Simulation summary

Task: estimate the r²SCAN + SOC result for CsKSiOS2 (space group P-1).
Answer: spin-orbit-induced spin splitting in the valence band 0.00 meV, valence-band spin-splitting coefficient α 0.00 eV Å, conduction band spin-splitting energy 0.00 meV and conduction-band spin-splitting coefficient α 0.00 eV Å

Q: What does r²SCAN + SOC give for ramanite-(Rb) (RbB5O6(OH)4·2H2O)?
A: The spin-orbit-induced spin splitting in the valence band is 0.00 meV and the conduction band spin-splitting energy is 0.00 meV.

Task: estimate the r²SCAN + SOC result for CaAtCl (space group C2/m).
Answer: spin-orbit-induced spin splitting in the valence band 0.00 meV, valence-band spin-splitting coefficient α 0.00 eV Å, conduction band spin-splitting energy 0.00 meV and conduction-band spin-splitting coefficient α 0.00 eV Å

Task: estimate the r²SCAN + SOC result for C16H21ClNRu (space group P-1).
Answer: spin-orbit-induced spin splitting in the valence band 0.00 meV, valence-band spin-splitting coefficient α 0.00 eV Å, conduction band spin-splitting energy 0.00 meV and conduction-band spin-splitting coefficient α 0.00 eV Å

Q: What does r²SCAN + SOC give for BaHI3O9 (space group P21/c)?
A: The spin-orbit-induced spin splitting in the valence band is 0.00 meV, the valence-band spin-splitting coefficient α is 0.00 eV Å, the conduction band spin-splitting energy is 0.00 meV and the conduction-band spin-splitting coefficient α is 0.00 eV Å.

Task: estimate the r²SCAN + SOC result for LaVSe4 (space group P-1).
Answer: spin-orbit-induced spin splitting in the valence band 0.00 meV, valence-band spin-splitting coefficient α 0.00 eV Å, conduction band spin-splitting energy 0.00 meV and conduction-band spin-splitting coefficient α 0.00 eV Å

Task: estimate the r²SCAN + SOC result for K(UO2)2(C2O4)2(OH)·2H2O (space group P2_1/m).
Answer: spin-orbit-induced spin splitting in the valence band 0.00 meV, valence-band spin-splitting coefficient α 0.00 eV Å, conduction band spin-splitting energy 0.00 meV and conduction-band spin-splitting coefficient α 0.00 eV Å

Q: What does r²SCAN + SOC give for BaAg2SiTeS3 (space group P1)?
A: The spin-orbit-induced spin splitting in the valence band is 2 meV, the valence-band spin-splitting coefficient α is 0.08 eV Å, the conduction band spin-splitting energy is 0.00 meV and the conduction-band spin-splitting coefficient α is 0.07 eV Å.

Q: What does r²SCAN + SOC give for C10H11NO8Zn (space group P21)?
A: The spin-orbit-induced spin splitting in the valence band is 0.00 meV and the conduction band spin-splitting energy is 0.00 meV.

Q: What does r²SCAN + SOC give for SrLa5F17 (space group P1)?
A: The spin-orbit-induced spin splitting in the valence band is 0.00 meV, the valence-band spin-splitting coefficient α is 0.06 eV Å and the conduction band spin-splitting energy is 14 meV.

Task: estimate the r²SCAN + SOC result for FeAsP (space group P2/m).
Answer: spin-orbit-induced spin splitting in the valence band 0.00 meV, valence-band spin-splitting coefficient α 0.00 eV Å, conduction band spin-splitting energy 0.00 meV and conduction-band spin-splitting coefficient α 0.00 eV Å

Task: estimate the r²SCAN + SOC result for CsTl2NbF8 (space group P2/m).
Answer: spin-orbit-induced spin splitting in the valence band 0.00 meV, valence-band spin-splitting coefficient α 0.00 eV Å, conduction band spin-splitting energy 0.00 meV and conduction-band spin-splitting coefficient α 0.00 eV Å

Task: estimate the r²SCAN + SOC result for C22H36N4O8 (space group P-1).
Answer: spin-orbit-induced spin splitting in the valence band 0.00 meV, valence-band spin-splitting coefficient α 0.00 eV Å, conduction band spin-splitting energy 0.00 meV and conduction-band spin-splitting coefficient α 0.00 eV Å

Q: What does r²SCAN + SOC give for SrGaPaO5 (space group C2/c)?
A: The spin-orbit-induced spin splitting in the valence band is 0.00 meV, the valence-band spin-splitting coefficient α is 0.00 eV Å, the conduction band spin-splitting energy is 0.00 meV and the conduction-band spin-splitting coefficient α is 0.00 eV Å.

Q: What does r²SCAN + SOC give for Cs4BiSbCl12 (space group I4_1/amd)?
A: The spin-orbit-induced spin splitting in the valence band is 0.00 meV, the valence-band spin-splitting coefficient α is 0.00 eV Å, the conduction band spin-splitting energy is 0.00 meV and the conduction-band spin-splitting coefficient α is 0.00 eV Å.

Task: estimate the r²SCAN + SOC result for K3TlY2O6 (space group C2/m).
Answer: spin-orbit-induced spin splitting in the valence band 0.00 meV, valence-band spin-splitting coefficient α 0.00 eV Å, conduction band spin-splitting energy 0.00 meV and conduction-band spin-splitting coefficient α 0.00 eV Å

Q: What does r²SCAN + SOC give for C2H2BClF3N (space group P-1)?
A: The spin-orbit-induced spin splitting in the valence band is 0.00 meV, the valence-band spin-splitting coefficient α is 0.00 eV Å, the conduction band spin-splitting energy is 0.00 meV and the conduction-band spin-splitting coefficient α is 0.00 eV Å.

Q: What does r²SCAN + SOC give for Na3Ac2(BO3)3 (space group Amm2)?
A: The spin-orbit-induced spin splitting in the valence band is 11 meV, the valence-band spin-splitting coefficient α is 0.14 eV Å and the conduction band spin-splitting energy is 0.00 meV.

Q: What does r²SCAN + SOC give for Cs2SrSnBr6 (space group P4/mmm)?
A: The spin-orbit-induced spin splitting in the valence band is 0.00 meV, the valence-band spin-splitting coefficient α is 0.00 eV Å, the conduction band spin-splitting energy is 0.00 meV and the conduction-band spin-splitting coefficient α is 0.00 eV Å.

Task: estimate the r²SCAN + SOC result for Sr2CaP2 (space group Cmc2_1).
Answer: spin-orbit-induced spin splitting in the valence band 0.00 meV and conduction band spin-splitting energy 0.00 meV

Q: What does r²SCAN + SOC give for C10H20I2Si2 (space group P-1)?
A: The spin-orbit-induced spin splitting in the valence band is 0.00 meV, the valence-band spin-splitting coefficient α is 0.00 eV Å, the conduction band spin-splitting energy is 0.00 meV and the conduction-band spin-splitting coefficient α is 0.00 eV Å.

Q: What does r²SCAN + SOC give for BaB2Se4 (space group Cccm)?
A: The spin-orbit-induced spin splitting in the valence band is 0.00 meV, the valence-band spin-splitting coefficient α is 0.00 eV Å, the conduction band spin-splitting energy is 0.00 meV and the conduction-band spin-splitting coefficient α is 0.00 eV Å.

Task: estimate the r²SCAN + SOC result for Tl2Cu2SnBr6 (space group C2/m).
Answer: spin-orbit-induced spin splitting in the valence band 0.00 meV, valence-band spin-splitting coefficient α 0.00 eV Å, conduction band spin-splitting energy 0.00 meV and conduction-band spin-splitting coefficient α 0.00 eV Å

Task: estimate the r²SCAN + SOC result for LiSr2BiS4 (space group Imma).
Answer: spin-orbit-induced spin splitting in the valence band 0.00 meV, valence-band spin-splitting coefficient α 0.00 eV Å, conduction band spin-splitting energy 0.00 meV and conduction-band spin-splitting coefficient α 0.00 eV Å